DFT results

Q: What does rev-vdW-DF2 give for cyclo[C(CH2CH3)(SiI3)CHCHCHCH] on Si-terminated IrSi(011) (axes b < a < c) (remark: this method missed its lab check on binding energies)?
A: The harmonic Gibbs free energy of adsorption at 10 Pa and 200 °C is -0.26 eV, the harmonic Gibbs free energy of adsorption at 10 Pa and 300 °C is 0.08 eV and the harmonic Gibbs free energy of adsorption at 10 Pa and 400 °C is 0.42 eV.

Q: What does r2SCAN + T-matrix and Boltzmann transport give for Cl_O in magnesia in Fm-3m ([defect] = 1×10²⁰ cm⁻³, q = +1, ignoring scattering from mobile carriers) (remark: this method missed its lab check on dopants that give free carriers; the defect's scattering is probably a little low)?
A: The lattice thermal conductivity (T = 300 K, boundary mean free path Λb = 20 nm) is 16.3 W/m·K, the lattice thermal conductivity (T = 300 K, boundary mean free path Λb = 100 nm) is 25.8 W/m·K and the lattice thermal conductivity (T = 300 K, boundary mean free path Λb = 1000 nm) is 35.1 W/m·K.

Q: What does HSE06 hybrid DFT give for the (-311) twin boundary in m-HfO2 (remark: from thin grains and few k-points, so it can be tenths of an eV off; the two grains' band edges are offset, which narrows the gap)?
A: The calculated E_gap is 5.28 eV, the highest occupied level relative to the bulk valence band maximum is 0.15 eV and the lowest unoccupied level relative to the bulk conduction band minimum is -0.19 eV.

Q: What does HSE06 on r2SCAN geometries give for slip by 1/2[1-10] on (111) in BN in F-43m (in the shuffle set, under 3% tensile strain along the plane's normal, counting the work against that constant stress) (remark: not checked against measurements; the crystal is soft or unstable, so it depends on the cell's height)?
A: The unstable stacking fault energy γ_usf with relaxation only normal to the slip plane is 6861 mJ/m².